Calculated properties

1. orthorhombic La$_{2}$Rh$_{3}$Sn$_{5}$ in Ibam: r2SCAN elastic stiffness constant C$_{11}$ 154 GPa, elastic stiffness constant C$_{12}$ 91.2 GPa, elastic stiffness constant C$_{13}$ 76.1 GPa, elastic stiffness constant C$_{22}$ 158 GPa, elastic stiffness constant C$_{23}$ 80.6 GPa, elastic stiffness constant C$_{33}$ 127 GPa
2. monoclinic KBCl$_{4}$ in P2$_{1}$/m: r2SCAN+rVV10 elastic stiffness constant C$_{46}$ -0.1 GPa
3. anti-Th3P4-type Nd$_{4}$Bi$_{3}$: r2SCAN+rVV10 elastic stiffness constant C$_{11}$ 118 GPa, elastic stiffness constant C$_{12}$ 28.9 GPa, elastic stiffness constant C$_{44}$ 24.7 GPa
4. cubic Cu$_{3}$N in Pm$\bar{3}$m: r2SCAN elastic stiffness constant C$_{11}$ 268 GPa, elastic stiffness constant C$_{12}$ 59.8 GPa, elastic stiffness constant C$_{44}$ 19.6 GPa
5. rhombohedral ScHf$_{3}$Al$_{8}$ in R3m: r2SCAN elastic stiffness constant C$_{11}$ 252 GPa, elastic stiffness constant C$_{12}$ 50.9 GPa, elastic stiffness constant C$_{13}$ 56.6 GPa, elastic stiffness constant C$_{33}$ 245 GPa, elastic stiffness constant C$_{44}$ 106 GPa, elastic stiffness constant C$_{14}$ 7.8 GPa
6. orthorhombic CsLaZnTe$_{3}$ in Cmcm: r2SCAN+rVV10 elastic stiffness constant C$_{44}$ 3.1 GPa, elastic stiffness constant C$_{55}$ 15.8 GPa, elastic stiffness constant C$_{66}$ 15.1 GPa
7. orthorhombic Sc$_{3}$BiSb$_{2}$ in Immm: r2SCAN+rVV10 elastic stiffness constant C$_{44}$ 27.6 GPa, elastic stiffness constant C$_{55}$ 68.4 GPa, elastic stiffness constant C$_{66}$ 27.7 GPa
8. YAl2Si2 in P-3m1: r2SCAN elastic stiffness constant C$_{11}$ 139 GPa, elastic stiffness constant C$_{12}$ 52.1 GPa, elastic stiffness constant C$_{13}$ 56.4 GPa, elastic stiffness constant C$_{33}$ 140 GPa, elastic stiffness constant C$_{44}$ 58.2 GPa, elastic stiffness constant C$_{14}$ 16.2 GPa
9. orthorhombic CuMnCrSe$_{4}$ in Imma: r2SCAN elastic stiffness constant C$_{11}$ 118 GPa, elastic stiffness constant C$_{12}$ 51.0 GPa, elastic stiffness constant C$_{13}$ 57.9 GPa, elastic stiffness constant C$_{22}$ 119 GPa, elastic stiffness constant C$_{23}$ 57.7 GPa, elastic stiffness constant C$_{33}$ 110 GPa
10. Sc3Pt4In in R-3m: r2SCAN elastic stiffness constant C$_{11}$ 214 GPa, elastic stiffness constant C$_{12}$ 133 GPa, elastic stiffness constant C$_{13}$ 105 GPa, elastic stiffness constant C$_{33}$ 206 GPa, elastic stiffness constant C$_{44}$ 27.4 GPa, elastic stiffness constant C$_{14}$ -14.5 GPa
11. SrNiPN in P4/nmm: r2SCAN elastic stiffness constant C$_{11}$ 199 GPa, elastic stiffness constant C$_{12}$ 75.3 GPa, elastic stiffness constant C$_{13}$ 70.2 GPa, elastic stiffness constant C$_{33}$ 239 GPa, elastic stiffness constant C$_{44}$ 64.6 GPa, elastic stiffness constant C$_{66}$ 65.1 GPa
12. NdRu3B2 in P6/mmm: r2SCAN elastic stiffness constant C$_{11}$ 378 GPa, elastic stiffness constant C$_{12}$ 174 GPa, elastic stiffness constant C$_{13}$ 143 GPa, elastic stiffness constant C$_{33}$ 388 GPa, elastic stiffness constant C$_{44}$ 108 GPa